Calculated properties

Calculations on the point defect Ag_Cu in Cu2LaSb2Se2O4 (space group Fmmm) (1/6 substitution) with r²SCAN+rVV10 (remark: doubtful: the cells may differ in a second way, such as a distortion that only some of them made, so their differences needn't come from the stated change) yield a cell parameter a of 5.531 angstrom, a lattice parameter b of 5.680 angstrom, a lattice constant c of 24.32 angstrom, a mean dopant-site bond length (CN = 8) of 2.734 angstrom and a change in average atomic volume of 4.617 %. With r²SCAN+SOC, we obtain for the (100) surface of NbSn2 (space group I4/mmm) (7.3 Å film) a WF of 4.30 eV. Calculations on the (110) CdLi2Sb surface (space group Fm-3m) (7.1 Å thick film) with PBEsol yield a WF of 3.92 eV. Calculations on the (001) surface of CaPtGa2 (space group Cmcm) (10.4 Å film) with r2SCAN yield a surface energy γ of 1.14 J/m2.